Computed values

The (001) surface of AuAg2Sn4 [C2/m] (5.5 Å film) was studied in r²SCAN, where its mean nearest-neighbor separation equals 2.819 Å, its film thickness (nucleus to nucleus) equals 3.696 Å and its shortest nearest-neighbor distance equals 2.813 Å.
Ir2MgAl [P4/mmm] was studied in HSE, where its DOS near EF (about ±0.4 eV) equals 0.213 states/eV per atom.
Within HSE, a neutral As interstitial (As_{i}) in Ga4Al3As7 [P1] (supercell of 42 atoms) is found to have a theoretical largest gap near EF of 1.200 eV and a theoretical E_LUMO − E_HOMO of 0.000 eV.
Within PBEsol+U+SOC, SmRhO3 [Pnma] is found to have a magnetic moment per atom of 0.99 μB per atom.
Within GGA-PBEsol, La2WMoC3(010) surface [Cm] (6.8 Å thick) is found to have a DOS near EF (about ±0.2 eV) of 0.598 states/eV per atom.
Pd2NiAu(10-10) surface [R-3m] (7.9 Å thick) was studied in GGA-PBEsol, where its surface energy γ equals 1.67 J/m^2.
Within HSE, the (0001) surface of Ba3RuN3 [P63/m] (5.5 Å film) is found to have a DOS near EF (about ±0.2 eV) of 1.031 states/eV per atom.
Within rev-vdW-DF2, Sn3Si2GeN8 [Cm] (remark: doubtful: it includes the strain energy of another functional's geometry) is found to have a formation energy from the elements of -0.18 eV/atom.
Within HSE, Ag3Cu2(110) surface [I4/mmm] (4.0 Å thick) (remark: doubtful) is found to have a DOS near EF (about ±0.2 eV) of 0.216 states/eV per atom.
Within r²SCAN, a neutral Sn vacancy (VSn) in Sr2InSn [Fm-3m] (supercell of 32 atoms) is found to have a mean outward relaxation of the nearest neighbours around the defect of -0.001 Å and a largest displacement of a host atom of 0.047 Å.
Within GGA-PBEsol, Hf substituting for Zr (3-fold site) in ZrWN2 [P-6] (16.7% Hf) is found to have a DOS near EF (about ±0.4 eV) of 0.164 states/eV per atom.
A neutral Al vacancy (VAl) in MgPt6Al [P4/mmm] (supercell of 32 atoms) was studied in r²SCAN, where its DOS near EF (about ±0.4 eV) equals 0.713 states/eV per atom.
Ta2VSi2 [P4/mbm] was studied in PET-OMat-S (machine-learned potential), where its lowest optical phonon frequency at Γ (imaginary shown as negative) equals 82.60 cm-1.
Bi substituting for Cu in 2H-CuAlO2 [P63/mmc] (1 in 8) was studied in r²SCAN, where its theoretical largest gap near EF equals 1.119 eV and its theoretical E_LUMO − E_HOMO equals 0.000 eV.
Within r²SCAN+D3(BJ), Ta incorporated on the Hf sublattice (TaHf) (site 1 of 3) in Hf3SnO8 [P2] (on 1 of 6 sublattice sites) is found to have a ΔE_sub of 3.24 eV.
Sc incorporated on the Mo sublattice (ScMo) in A15 Mo3Pt [Pm-3n] (on 1 of 24 sublattice sites) was studied in HISS, where its DOS near EF (about ±0.4 eV) equals 0.632 states/eV per atom.